Q: What does RPA+rSE@PBEsol//r2SCAN+rVV10 give for AlCl3 adsorbed on bare bixbyite Y2O3(111) (coverage 0.52 per nm², intact) (remark: not checked against measurements; counts from the monomer, though the vapour can be largely dimers; at best metastable, as a reacted form is lower in r2SCAN+rVV10)?
A: The electronic adsorption energy ΔE_ads, exothermic negative is -3.91 eV.

Q: What does scalar-relativistic Hartree-Fock give for a single gas-phase pair of neutral B and Cs atoms (ΔE = E_pair − ΣE_atom, lowest electronic state identified) (remark: not checked against measurements)?
A: The two-body interaction energy at 1.2 Å separation is 33.12 eV, the two-body interaction energy at 1.3 Å separation is 22.62 eV, the two-body interaction energy at 1.4 Å separation is 15.62 eV, the two-body interaction energy at 1.5 Å separation is 10.97 eV, the two-body interaction energy at 1.6 Å separation is 7.830 eV and the two-body interaction energy at 1.8 Å separation is 4.099 eV.

Q: What does transition-state theory with Eckart tunneling on ωB97M-V//ωB97X-D3(BJ) give for the exchange reaction SiBr4(g) + SiH2Cl2(g) → SiBr3Cl(g) + SiH2BrCl(g) (remark: not checked against measurements)?
A: The decadic logarithm of the fraction of reactive collisions in the infinite-pressure limit at 100 °C is -30.5, the decadic logarithm of the fraction of reactive collisions in the infinite-pressure limit at 200 °C is -25.1, the decadic logarithm of the fraction of reactive collisions in the infinite-pressure limit at 300 °C is -21.5 and the decadic logarithm of the fraction of reactive collisions in the infinite-pressure limit at 400 °C is -19.0.

Q: What does r2SCAN+rVV10 give for polar orthorhombic ZrO2 (space group Pca2₁) ((111) film, -2% epitaxial strain)?
A: The cell volume divided by the number of cation sites is 33.11 Å^3, the average anion off-centring along the polar direction, relative to the fluorite sites is 0.304 Å and the mean in-plane stress (tensile positive) is -8.5 GPa.

Task: estimate the r2SCAN-D4/SMD//B3LYP-D4 result for acidic B–N hydrolysis (cluster: B(OH)2-NHSiH3, model for: SiBN, etchant: aq. H3O⁺) (3 additional explicit H₂O, etchant at 1 mol L⁻¹, associative reaction path) (remark: this method missed its lab check; the change with temperature is unreliable).
Answer: log10 of the per-bond transition state theory rate in s⁻¹ at 80 °C in 1 M etchant 3.8 and log10 of the per-bond transition state theory rate in s⁻¹ at 160 °C in 1 M etchant 3.8

Task: estimate the DFT-HSE06 result for F on O's site in monoclinic HfO2 (space group P21/c) (charge 0, spin 1/2, on the O site with 3 Hf at a mean 2.08 Å, about C1 symmetry, nucleus: Hf with 7 O at 2.07 to 2.25 Å, 3.2 Å from the atom with the most spin) (remark: hardly checked against measurements for such a metal; the orbital term is left out, and may be large; the isotropic part lacks core polarization).
Answer: ¹⁷⁷Hf HFC principal value A_ii (lowest in magnitude) -7.07 MHz, hafnium-177 hyperfine interaction tensor eigenvalue with the middle absolute value -23.1 MHz and principal component of A(¹⁷⁷Hf) with the largest absolute value -25.1 MHz

Q: What does DFT-PBEsol give for zinc blende GaN with Ca on 12.5% of the cation sites and compensating vacancies on 4.17% of the N sites (stress-free, one quasi-random Ga42Ca6N46 cell) (remark: not checked against measurements)?
A: The lattice parameter a is 4.583 Å.

Q: What does scalar-relativistic CCSD(T) give for a single gas-phase pair of neutral Sc and Y atoms (lowest state found, impact parameter b = 0, vs. E_cm) (remark: not checked against measurements)?
A: The distance of closest approach at 1000 eV is 0.566 Å.